LaHg2 (P6/mmm, No. 191), neutral antisite Hg on the La sublattice, Hg-rich case, periodic cell with 36 atoms
functional: PBEsol
formation energy: -0.12 eV

NbWTe4 (P-6m2, No. 187), neutral Te vacancy (next to 3 Nb), 24-atom supercell, elemental reference states
functional: rev-vdW-DF2
formation energy: 2.08 eV

K4ZnP2 (R-3m, No. 166), neutral Zn vacancy, referenced to the elemental phases, 28 atoms per supercell, biaxial ε∥ = +1% in (0001)
functional: PBE
remark: doubtful: it includes the strain energy of another functional's geometry
formation energy: 1.94 eV

Ir7Pt (Cmmm, No. 65), neutral Pt vacancy, Ir-rich case, periodic cell with 32 atoms
functional: PET-OMat-S (machine-learned potential)
formation energy: 1.65 eV

Cd4Mg2S3Se3 (P-3m1), neutral Se vacancy (site 2 of 2), 36-atom cell, from the pure elements
functional: PBE
formation energy: 1.66 eV

GeSiN2O (Cm, No. 8), neutral interstitial Cu atom, 30-atom supercell, elemental reference states
functional: PBEsol
remark: doubtful: it includes the strain energy of another functional's geometry
formation energy: 2.93 eV

SnSi4C5 (I-4m2, No. 119), neutral C vacancy (site 1 of 3), 50-atom supercell, elemental reference states
functional: PBE+D3(BJ)
remark: doubtful: it includes the strain energy of another functional's geometry
formation energy: 4.56 eV

MoB2 (P63/mmc, No. 194), neutral B vacancy (site 3 of 3), B-rich case, periodic cell with 48 atoms
functional: PBEsol
remark: doubtful
formation energy: 0.80 eV